Calculations on a free-standing (101) slab of tetragonal (P42/nmc) HfO2 with 6 cation layers (indexed on a 3.6 × 3.6 × 5.2 Å cell, bare, doped with 1 Ta for Hf and 1 N for O per 45 Å² cell, dopants in the second cation layer) with r2SCAN+rVV10 (remark: not checked against measurements; includes the doped film's leaving its phase) yield a solution energy (taking up monoclinic TaON and giving off monoclinic HfO2) of -0.331 eV per Ta and a doping-induced change in the vacuum level difference (dopant-side surface minus opposite surface) of -2.60 eV.